BaSrRu2O6 [Imm2, no. 44] by r²SCAN → avg. distance from Ba to its 5 NNs 2.712 Å
Sr4SnO6 [R-3c, no. 167], indium replacing tin (In_Sn), on 1 of 4 sublattice sites by GGA-PBEsol → net spin magnetic moment per cell 1 Bohr magnetons, maximum site-projected spin moment 0.088 Bohr magnetons
MnCo4Ni4 [I4/mmm], (100) surface, 14.8 Å film by r²SCAN → surface energy per unit area 2.50 J m⁻²
CaMgAu2 [P4/mmm, no. 123], neutral magnesium-on-calcium antisite (Mg_Ca), 32 atoms/cell by r²SCAN → mean outward relaxation of the nearest neighbours around the defect -0.063 Å, largest displacement magnitude among host-lattice atoms 0.094 Å